orthorhombic AgMnSnS4 (space group No. 74) was studied in r²SCAN, where its electrons per atom (filled shells, Sn 5p) equals 2.0, its electrons per atom (filled shells, S 3p) equals 4.7 and its band centre from the valence band top (filled shells, S 3p) equals -3.15 eV.
Sr2Zn4In3Ge (space group P-4m2) was studied in r²SCAN, where its electrons per atom (filled shells, Ge 4s) equals 1.7, its band centre from the Fermi level (filled shells, Ge 4s) equals -8.09 eV, its electrons per atom (filled shells, Ge 4p) equals 3.4 and its band centre from the Fermi level (filled shells, Ge 4p) equals -2.76 eV.
MgMn$_4$O$_8$ (space group R-3m) was studied in r2SCAN+U, where its electrons per atom (filled shells, Mn 3d) equals 4.9, its band centre from the valence band top (filled shells, Mn 3d) equals -4.28 eV, its electrons per atom (filled shells, O 2p) equals 5.0 and its band centre from the valence band top (filled shells, O 2p) equals -3.90 eV.
monoclinic Cs2NdInCl6 (space group No. 14) was studied in r2SCAN+rVV10, where its electrons per atom (filled shells, Cl 3p) equals 5.5 and its band centre from the valence band top (filled shells, Cl 3p) equals -2.60 eV.
Within r²SCAN, monoclinic VCrAs4 (space group No. 8) is found to have an electrons per atom (filled shells, As 4p) of 3.4 and a band centre from the Fermi level (filled shells, As 4p) of -3.68 eV.
Within r²SCAN, YAgIn$_2$ (space group I4/mmm) is found to have an electrons per atom (filled shells, In 5p) of 2.1 and a band centre from the Fermi level (filled shells, In 5p) of -2.73 eV.
Within r2SCAN+rVV10, CsRhUSe$_3$ (space group Cmcm) is found to have an electrons per atom (filled shells, Cs 5p) of 6.0, a band centre from the Fermi level (filled shells, Cs 5p) of -9.03 eV, an electrons per atom (filled shells, Rh 4d) of 8.1, a band centre from the Fermi level (filled shells, Rh 4d) of -2.33 eV, an electrons per atom (filled shells, U 6d) of 2.8 and an electrons per atom (filled shells, U 5f) of 2.9.
Au4Ga3Sn3 (space group P3m1) was studied in r²SCAN, where its electrons per atom (filled shells, Sn 5s) equals 1.6, its band centre from the Fermi level (filled shells, Sn 5s) equals -7.16 eV, its electrons per atom (filled shells, Sn 5p) equals 2.5 and its band centre from the Fermi level (filled shells, Sn 5p) equals -3.65 eV.
Within r²SCAN, ScV2Fe9 (space group R-3m) is found to have an electrons per atom (filled shells, Sc 3d) of 1.9, a band centre from the Fermi level (filled shells, Sc 3d) of -2.12 eV, an electrons per atom (filled shells, V 3d) of 3.8, a band centre from the Fermi level (filled shells, V 3d) of -1.96 eV, an electrons per atom (filled shells, Fe 3d) of 6.8 and a band centre from the Fermi level (filled shells, Fe 3d) of -2.56 eV.
Within r²SCAN, Y$_2$MnGaC (space group P4/mmm) is found to have an electrons per atom (filled shells, Y 4d) of 2.0, a band centre from the Fermi level (filled shells, Y 4d) of -2.39 eV, an electrons per atom (filled shells, Mn 3d) of 5.5, a band centre from the Fermi level (filled shells, Mn 3d) of -3.04 eV, an electrons per atom (filled shells, Ga 4s) of 1.2 and a band centre from the Fermi level (filled shells, Ga 4s) of -6.28 eV.
Within r²SCAN, Na$_4$Al$_3$Si$_9$O$_{24}$Cl (space group P1) is found to have an electrons per atom (filled shells, Al 3p) of 0.7, a band centre from the valence band top (filled shells, Al 3p) of -3.73 eV, an electrons per atom (filled shells, Si 3p) of 0.9, a band centre from the valence band top (filled shells, Si 3p) of -4.88 eV, an electrons per atom (filled shells, O 2p) of 5.2 and a band centre from the valence band top (filled shells, O 2p) of -3.00 eV.
Within r²SCAN, LaRh4Sn (space group F-43m) is found to have an electrons per atom (filled shells, La 5d) of 2.4, a band centre from the Fermi level (filled shells, La 5d) of -2.57 eV, an electrons per atom (filled shells, La 4f) of 0.2, a band centre from the Fermi level (filled shells, La 4f) of -1.68 eV, an electrons per atom (filled shells, Rh 4d) of 8.3 and a band centre from the Fermi level (filled shells, Rh 4d) of -2.20 eV.
Cs2HgPuCl6 (space group Pmmn) was studied in r2SCAN+rVV10, where its electrons per atom (filled shells, Cs 5p) equals 6.0, its band centre from the valence band top (filled shells, Cs 5p) equals -7.64 eV, its electrons per atom (filled shells, Hg 5d) equals 10, its band centre from the valence band top (filled shells, Hg 5d) equals -4.31 eV, its electrons per atom (filled shells, Pu 6d) equals 2.2 and its electrons per atom (filled shells, Pu 5f) equals 4.9.
CsAg$_2$TcCl$_8$ (space group P-1) was studied in r2SCAN+rVV10, where its electrons per atom (filled shells, Cl 3p) equals 5.4 and its band centre from the valence band top (filled shells, Cl 3p) equals -2.77 eV.
Within r²SCAN, La2TiPd3Sn4 (space group P-4m2) is found to have an electrons per atom (filled shells, Pd 4d) of 9.3, a band centre from the Fermi level (filled shells, Pd 4d) of -3.31 eV, an electrons per atom (filled shells, Sn 5s) of 1.4, a band centre from the Fermi level (filled shells, Sn 5s) of -7.60 eV, an electrons per atom (filled shells, Sn 5p) of 2.9 and a band centre from the Fermi level (filled shells, Sn 5p) of -2.66 eV.
Within r²SCAN, Ba$_8$Pd$_2$In$_3$ (space group C2/m) is found to have an electrons per atom (filled shells, In 5p) of 3.0 and a band centre from the Fermi level (filled shells, In 5p) of -0.94 eV.